Computed values

With PBEsol, we obtain for La6Cu2ZnAg3 (space group I4mm, #107) a formation energy from the elements of -0.18 eV/atom.